Simulation summary

Formula  System  Functional  Remark  Result
α-AlF3(01-12) at its sixfold site  ligand transfer F* + Si(CH3)4 → CH3* + SiF(CH3)3, which hands CH3 to a top Al atom (originally bonded to 6 F), 1.92 nm² cell  r2SCAN+rVV10  not checked against measurements  adsorption energy of the unreacted molecule (negative = exothermic) -0.93 eV; ΔE from separated reactants to adsorbed products, prior to desorption 0.16 eV; net reaction energy including product desorption, relative to the separated reactants, for the lowest-energy surface form found 0.47 eV
F_Si in the topmost plane of tetragonal MoSi$_{2}$(112) (Si termination)  structural relaxation displaces fluorine from the site  BEEF-vdW on rescaled rev-vdW-DF2 geometries  the same calculation in rev-vdW-DF2 missed its lab check on pure metals  F-for-Si substitutional energy with μ(F) = E(HF, gas) − ½E(H$_{2}$, gas) and μ(Si) = E(solid Si) per atom -0.16 eV; impurity segregation energy, E(this site) − E(same site type 4.4 Å deep) -3.71 eV